Simulation summary

DFT-PBEsol gives BaTa2O6 (space group Pbam) a V/N of 13.8 Å^3/atom.